Crystal, Symmetry, System, experimental value, Method, Result
scandium titanium germanide (Sc3Ti2Ge3), P63/mcm, -, -, DFT-r2SCAN, incompressibility 101 GPa
L10 CuAu, P4/mmm, (110) surface, -, DFT-r2SCAN, E_surf 1.3 J m-2
magnesium vanadium oxide (Mg4VO5), I4/m, -, -, r2SCAN+U, cell volume per atom 9 Å³ per atom
Tl2SnB6O12, R-3, -, -, DFT-HSE06, computed band gap 5.8 eV
Bi2O2S, Pnnm, -, -, r2SCAN+rVV10, ρ 9.09 g/cm3; E_coh per atom 3.89 eV/atom
Tl2Sr2TiNb2O10, Fmm2, -, -, DFT-r2SCAN, ρ 6.67 g/cm3; E_coh per atom 5.96 eV/atom
Rh3Pt3Sn2Bi4 intermetallic, P-3m1, -, -, r2SCAN+rVV10, formation energy from the elements -0.3 eV/atom
RuTaO4, P21212, -, -, DFT-r2SCAN, cell volume per atom 11 Å³ per atom
monoclinic MgB12C2, -, -, -, DFT-r2SCAN, ρ 2.67 g/cm3; E_hull (compound itself excluded from the hull) -38 meV per atom; E_coh per atom 6.28 eV/atom
lead hafnium zirconium oxide (Pb5Hf4ZrO15), R3c, neutral O vacancy defect (VO), -, DFT-r2SCAN, net moment change per monovacancy (ΔM_vac) 0.00 μ_B
RhPdAuIn2, Amm2, -, -, r2SCAN+rVV10, net spin moment 0.0 Bohr magnetons per atom
Zr3C2Te, P-3m1, -, -, "r2SCAN, with faces that a learned potential relaxed and DFT didn't", E_form of a 5 nm particle from MLFF-relaxed slabs not re-relaxed in DFT -0.777 eV/atom
GaNbSi22O48, C2, -, -, r2SCAN+rVV10, ρ 2.84 g/cm3; E_hull (compound itself excluded from the hull) 36 meV per atom; E_coh per atom 6.49 eV/atom
lead manganese sulfide (PbMn15S16), R-3m, -, -, DFT-HSE06, cell volume per atom 18 Å³ per atom
lutetium sulfide (Lu2S3), R-3m, -, "Lu2S3 (rhombohedral, R-3c): density = 6.26 g/cm³ (298 K)", r2SCAN+D4, ρ 6.19 g/cm3; E_hull (compound itself excluded from the hull) 92 meV per atom
Sr7LaFeNb15O48, P1, -, -, DFT-r2SCAN, G-modulus 66 GPa; elastic modulus (E) 168 GPa
KTlZnB2O5, P-1, -, -, DFT-HSE06, computed band gap 4.5 eV
Y3MgN3, P4/mmm, (001) surface, -, DFT-r2SCAN, E_surf 0.8 J m-2
CsK3Lu4Hf4O16, C2/m, -, -, DFT-r2SCAN, incompressibility 53 GPa
strontium cadmium sulfide (Sr2CdS3), P-3m1, (01-13) surface, -, DFT-r2SCAN, E_surf 0.5 J m-2
vanadium oxide (V3O7), Pbca, -, "V3O7 (C2/c): density = 3.46 g/cm³ (single crystal, macroscopic density)", r2SCAN+U, ρ 2.88 g/cm3; E_hull (compound itself excluded from the hull) 8 meV per atom
barium strontium lead oxide (BaSrPb2O6), Pmn21, -, -, DFT-r2SCAN, incompressibility 119 GPa
K2GdBr5, Pnma, -, -, DFT-HSE06, computed direct gap Eg^dir 5.14 eV
cesium bismuth oxide (Cs4Bi2O5), C2/m, (201) surface, -, r2SCAN+rVV10, ionisation energy 3.4 eV